compound  symmetry  case  theory  result
Mg<sub>2</sub>HgZnSeTe<sub>3</sub>  P1  -  DFT (PBEsol)  electron effective mass m* 0.09 m_e
LuFeGe<sub>2</sub>  Cmcm  -4.5% biaxial strain in the (001) plane  optB88-vdW  N(E) within ~0.2 eV of E<sub>F</sub> 0.833 states/eV per atom
SrNiPdSi  P-3m1  -  SCAN  calculated E<sub>g</sub> 0.0 eV
LaAuO3  Ama2  -  optB88-vdW  hole conductivity effective mass (directional harmonic mean) 1.753 m_e
Pt<sub>5</sub>SSe<sub>8</sub>Te  P3m1  +0.75% biaxial strain in the (0001) plane  r2SCAN+D3(BJ)  N(E) within ~0.4 eV of E<sub>F</sub> 0.251 states/eV per atom; strain energy 1.364 meV/atom; average in-plane stress (tensile positive) 1.190 GPa
Hf<sub>2</sub>NiSi<sub>2</sub>  C2/m  -2.4% biaxial strain in the (001) plane  DFT (PBEsol)  volume per atom 15 Å^3/atom
Ca2TeF2  P-3m1  -  hybrid DFT (HSE06)  K<sub>0</sub> 50 GPa
Hf<sub>2</sub>CrRh  P4/mmm  on the lattice of Ti2CrRh  mTASK  calculated E<sub>g</sub> 0.0 eV
TlGa<sub>3</sub>Al<sub>3</sub>Sb<sub>7</sub>  R3m  -  vdW-DF-cx  calculated E<sub>g</sub> 0.0 eV
C<sub>38</sub>H<sub>40</sub>Cl<sub>6</sub>N<sub>6</sub>O<sub>2</sub>S<sub>2</sub>  P-1  -  HSE06+D3(BJ)  calculated minimum direct energy gap 1.043 eV; hole conductivity effective mass (directional harmonic mean) 0.966 m_e
Y3Sc2GaN6  Pmm2  -  hybrid DFT (HSE06)  mass per unit volume 5.568 g cm⁻³; average nearest-neighbor distance 2.278 Å; length of lattice vector a 3.279 Å; lattice constant b 4.722 Å; unit-cell edge length c 9.831 Å; mean Ga-site bond distance (CN = 6) 2.277 Å
Cd<sub>2</sub>Sn<sub>2</sub>SiO<sub>8</sub>  C2/m  -  PBEsol+D3  electron effective mass m* 0.21 m_e
La<sub>2</sub>Li<sub>3</sub>AlPb<sub>4</sub>  P-4m2  -  PET-OMat-S (machine-learned potential)  K<sub>0</sub> 43 GPa
Zr<sub>2</sub>TaCu<sub>3</sub>  P4/mmm  -  r2SCAN+rVV10  volume per atom 16 Å^3/atom
ZrSnSe<sub>4</sub>  -  two-dimensional (2D) nanosheet  DFT (r2SCAN)  N(E) within ~0.2 eV of E<sub>F</sub> 0.128 states/eV per atom
HfZrB  C2/m  -  vdW-DF3-opt1  calculated E<sub>g</sub> 0.0 eV